First-principles data

## orthorhombic CsGeBi in #20, (310) surface
DFT (r2SCAN) results
remark: perhaps lowered by a distortion
surface energy: 0.2 J/m²

## orthorhombic CaPt₂AuO₆ in #65
DFT (r2SCAN) results
net moment: 0.0 μB per atom

## rhombohedral GdAu₃O₆ in #148
DFT (r2SCAN) results
remark: the magnetic order is undecided
largest atomic moment: 6.85 μB
magnetisation: 0.57 T
lead of parallel spins over the best other order: 0.0 meV per magnetic atom

## rhombohedral Cu₂Ge₂Te₃ in #166
hybrid DFT (HSE06) results
theoretical band gap: 0.9 eV

## Cu9Cd3SnSb3Se13 in R3
hybrid DFT (HSE06) results
theoretical least direct gap: 1.85 eV
density: 5.80 g/cm³
energy above competing phases: 7 meV/atom

## WBO3 in P6322
r2SCAN+U results
density: 7.77 g/cm³
energy above competing phases: 96 meV/atom

## monoclinic Li₇I₈ in #12
G0W0 from r2SCAN (with r2SCAN's spin-orbit coupling added) results
theoretical least direct gap by G0W0 with spin-orbit coupling: 3.81 eV
theoretical excess of the least direct gap over the band gap by G0W0 with spin-orbit coupling: 0.40 eV

## monoclinic B₆O₇N₅H₁₁ in #4, (010) surface
r2SCAN+rVV10 results
remark: may be polar
surface energy: 0.3 J/m²